Simulation summary

- α-cristobalite SiO₂(101) surface with a single-silanol density of 4.9 nm⁻², reaction O-Fe(C5H5)* + H2O → O-Fe(OH)* + CpH (co-reactant's ligand exchange; following O-H* + FeCp2 → O-Fe(C5H5)* + CpH; the grafted Fe is bonded to one O and one OH of the surface), lateral cell area of 1.63 nm²: transition-state theory on RPBE//r²SCAN+rVV10 (remark: r2SCAN+rVV10 missed its lab check on barriers) log10 of the rate of crossing the barrier in s⁻¹ (from the gas at 1 Torr, per free site, 100 °C) -2.4, log10 of the rate of crossing the barrier in s⁻¹ (from the gas at 1 Torr, per free site, 200 °C) -1.4, log10 of the rate of crossing the barrier in s⁻¹ (from the gas at 1 Torr, per free site, 300 °C) -0.8, log10 of the rate of crossing the barrier in s⁻¹ (from the gas at 1 Torr, per free site, 400 °C) -0.4